First-principles data

According to transition-state theory on optB88-vdW//r2SCAN+rVV10 (no better than guessing on published processes), the initial uptake of HfCl4 after the inhibitor CF3COOH (100 Pa; a layer with a one-molecule gap in each cell wherever it stays) on bare W(110) surface relative to amorphous SiO2 with 4.1 OH nm⁻² (precursor supplied at 10 Pa) (remark: r2SCAN+rVV10 missed its lab check on sticking probabilities; first steps on ideal surfaces, not a film's selectivity; one patch of a glass that a learned potential made; the slab has a lower form; this approach missed its lab check on selectivity; uptake on W(110) is rough) has a log10[uptake rate on W(110) / uptake rate on SiO2] at 150 °C of 0.0.

According to LAK on r2SCAN geometries, an O atom (bonded to 3 In at 2.00 to 2.09 Å) in amorphous InGaZnO4 with a low mass density of 4.75 g cm⁻³ (defect-free quenched configuration #5) (remark: such values missed their lab check; a learned potential made the glass) has a ¹⁷O quadrupolar coupling constant C_Q of 4.59 MHz.

At the RPBE//rev-vdW-DF2 level, the reaction AlH2Cl* → AlH2* + Cl* on Al-terminated Al3Ta(110) shows an intrinsic activation energy of the surface step, from the adsorbed reactant of 0.60 eV and an E_TS relative to the gas-phase reactant of -1.04 eV.

At the HSE06 ΔSCF on r2SCAN+rVV10 geometries level, a C atom (bonded to 3 H and N; one of 6 alike) of intact adsorbed HfCp(NMe2)3 on amorphous HfO2 with 6.7 OH per nm² (coverage 0.84 per nm²) (remark: not checked against measurements; one small patch, and a learned potential made the glass; at best metastable, as a reacted form is lower; a bond of the surface opens) shows a C 1s core-level shift relative to C bonded to 3 H and one N in gas-phase CpHf(NMe2)3 of -0.69 eV.

According to HSE06 on r2SCAN geometries, an O atom (bonded to 1 In and 2 Ga; to 2 In and 2 Ga without the defect; 2.98 Å from the defect) at an O vacancy (charge +2; the missing O was bonded to 2 In and 2 Ga; nearest metals Ga at 2.0 Å, In at 2.4 Å, In at 3.0 Å, Ga at 3.1 Å and In at 3.3 Å) in amorphous InGaO_x (In/Ga = 1/5) (remark: such values missed their lab check; a learned potential made the glass; includes a lasting rearrangement of the glass) has a ¹⁷O quadrupolar coupling constant C_Q of 5.44 MHz.

At the DD-RSH-CAM level, a carbon atom occupying a silicon lattice site (C_Si) in α-quartz SiO2 (P3_221, No. 154) shows an emission FWHM at 300 K for electron capture in charge state +1 of 1.17 eV.

According to optB88-vdW//rev-vdW-DF2, the reaction MoH2Cp2* → MoH2(Cp)* + (Cp)* on Mo(110) precovered with 11.4 H per nm² (surface cell area 1.75 nm²) (remark: the same calculation in rev-vdW-DF2 missed its lab check on clean surfaces' barriers; an adsorbed state may be short-lived) has an intrinsic activation energy of the surface step, from the adsorbed reactant of 0.01 eV.

According to PBEsol ΔSCF on r2SCAN+rVV10 geometries, an O atom (bonded to H and C, and to Ru of the surface) of intact adsorbed acetic acid on bare RuAl (110) substrate (adsorption density 1.00 nm⁻²) (remark: its lab check passed, but had no case like this) has an O 1s BE (vs. E_F, one-point calibration to experiment) of 533.26 eV.

At the scalar-relativistic r2SCAN level, a pair of neutral Pd and Xe atoms in vacuum (lowest electronic state found, positive when Xe carries the partial positive charge) shows a μ(R = 2.4 Å) of -0.04 D.

According to scalar-relativistic CCSD(T), a pair of neutral Na and Xe atoms in vacuum (ΔE = E_pair − ΣE_atom, lowest electronic state identified) (remark: not checked against measurements) has an E_int at R = 2 Å of 4.116 eV, an E_int at R = 2.2 Å of 2.158 eV, an E_int at R = 2.4 Å of 1.149 eV, an E_int at R = 2.6 Å of 0.632 eV, an E_int at R = 2.8 Å of 0.364 eV and an E_int at R = 3 Å of 0.221 eV.

At the optB88-vdW//rev-vdW-DF2 level, CCC adsorbed on Si-terminated ZrSi2(021) (axes c < a < b) (remark: the same calculation in rev-vdW-DF2 missed its lab check) shows a formation energy relative to CH4(g) and H2(g) of 4.54 eV.

At the ωB97M-V//ωB97X-D3(BJ) level, gaseous CoH(chd) (name: (1,3-cyclohexadiene)hydridocobalt) (remark: not checked against measurements; a ground state's spin is unsure) shows an adiabatic EA of 0.59 eV.

According to r2SCAN+rVV10, the antipolar Pbca phase of HfO2 with 12.5% of the cations replaced by Al, another 6.25% by Ge and 3.12% of the O atoms removed for charge compensation (fully relaxed Hf26Al4Ge2O62 supercell, one special quasi-random structure) has an effective coordination number of aluminum of 5.2, an average first-shell bond length of Al of 1.922 angstrom, an effective coordination number of hafnium of 6.5, an average first-shell bond length of Hf of 2.118 angstrom, an effective coordination number of germanium of 5.0 and an average first-shell bond length of Ge of 1.829 angstrom.

At the LDA on r2SCAN+rVV10 geometries level, an orthorhombic (Pca2_1) ZrO2(001) ferroelectric capacitor with C-terminated TaC(111) electrodes at zero bias (monodomain film of 8 cation layers, rocksalt TaC electrodes strained to the film lattice, sharp interfaces, P relative to cubic fluorite) (remark: not checked against measurements; an electrode reconstructed) shows an E_⊥ in the film (normal to the film plane, negative if opposing P) of 0.1 MV/cm.

According to PBE0-D3(BJ)//ωB97X-D3(BJ), the dissociation of gaseous SnCl2(AsH3) into SnCl2 and AsH3 (remark: not checked against measurements) has a bond dissociation energy (BDE) at 0 K of 0.40 eV.

At the harmonic transition-state theory on RPBE//rev-vdW-DF2 level, *SiHCH3 → *SiCH3 + *H on NiSi2(111) (Si-terminated) shows a log10 of the forward rate constant in s⁻¹ at 200 °C of 9.6, a log10 of the forward rate constant in s⁻¹ at 300 °C of 10.2, a log10 of the forward rate constant in s⁻¹ at 400 °C of 10.6 and a log10 of the reverse rate constant in s⁻¹ at 300 °C, per site at unit coverages of 9.0.

At the ωB97M-V without VV10//ωB97X-D3(BJ) level, gaseous SiF3(OSiH3) (name: trifluoro(siloxy)silane) shows a dipole moment μ of 1.99 D.

At the r²SCAN level, a substitutional scandium atom (Sc_Si) in c-Si (overall spin moment 1 μB when the defect charge is 0, 0 μB when it is -1) (remark: from an extrapolated curve; such values missed their lab check) shows an E(q = 0, R_eq of q = -1) − E(q = 0, R_eq of q = 0) of 0.18 eV and a Huang–Rhys factor S for relaxation in charge state 0 from the geometry of charge state -1 of 16.

According to r2SCAN+rVV10//rev-vdW-DF2, atomic Br adsorbed on N-terminated ε-TaN(10-11) (remark: the same calculation in rev-vdW-DF2 missed its lab check on binding energies) has a harmonic free energy of adsorption at 10 Pa and 200 °C of -3.52 eV, a harmonic free energy of adsorption at 10 Pa and 300 °C of -3.32 eV and a harmonic free energy of adsorption at 10 Pa and 400 °C of -3.12 eV.

At the scalar-relativistic r2SCAN level, a pair of neutral C and Al atoms in vacuum (ΔE = E_pair − ΣE_atom, lowest electronic state identified) (remark: not checked against measurements) shows an E_int at R = 0.7 Å of 81.31 eV, an E_int at R = 0.8 Å of 52.58 eV, an E_int at R = 0.9 Å of 34.99 eV, an E_int at R = 1 Å of 23.11 eV, an E_int at R = 1.1 Å of 14.69 eV and an E_int at R = 1.2 Å of 8.820 eV.

At the HSE06 on r2SCAN+rVV10 geometries level, a bilayer of α-In2Se3-type In2S3 (fourfold side down) on α-In2Se3-type In2S3 (fourfold side up) in AcBbA CbBaC stacking (bottom-up stacking notation, uppercase anions) (remark: not checked against measurements; a layer's own planes slip at some shifts, so it may keep its form only by symmetry) shows a VB maximum at 0.25 of the Γ-to-M segment (upper vacuum level set to zero) of -7.745 eV, a fraction of the VBM state localized on layer 1 from the bottom of 50 %, a fraction of the VBM state localized on layer 2 from the bottom of 50 %, an energy of the conduction band bottom at the zone centre with the top-side vacuum level set to zero of -5.906 eV, a CBM weight on layer 1 from the bottom of 50 % and a CBM weight on layer 2 from the bottom of 50 %.

At the LC-ωPBE-D3(BJ)/SMD//B3LYP-D4 level, the oxidation by H2O2 in water of the Si–Ge bond in SiGe under native oxide (modeled as a Si(OSiH3)3-GeH3 cluster) (with 3 extra water molecules treated explicitly, 1 mol L⁻¹ etchant, oxidation via a multistep mechanism) (remark: this method missed its lab check) shows a Gibbs free energy of association of the separated reactants into the reactant complex at 25 °C of 34.0 kJ mol⁻¹, a free energy ΔG of the reaction intermediate referenced to infinitely separated reactants (adduct, 25 °C) of 107.6 kJ mol⁻¹, a Gibbs energy of the second transition state relative to the separated reactants (Ge-O forms, Si-Ge breaks, O-O breaks and 2 H transfers, 25 °C) of 115.6 kJ/mol and a ΔG_PC relative to isolated reactants (T = 25 °C) of -436.6 kJ mol⁻¹.

According to transition-state theory on r2SCAN+rVV10, HfCl4 adsorbed on a full inhibitor layer of methanesulfonic acid (bound by MeSO3H + NH2* → CH3SO3* + NH3; 3.4 per nm²) on amorphous Si3N4 with surface densities of 4.3 NH2 and 4.3 NH per nm² (surface cell area 1.16 nm², p = 10 Pa) (remark: not checked against measurements; one patch of a glass that a learned potential made; the slab has a lower form; with estimated vibrations) has a log10 θ_eq of the intact molecule at 250 °C, neglecting reactions of -0.2.

At the ωB97M-V//ωB97X-D3(BJ) level, NbF4⁺ formation via neutral loss of NCO from NbF4(NCO)⁺ in the gas phase (remark: not checked against measurements) shows a fragmentation energy at 0 K of 1.25 eV.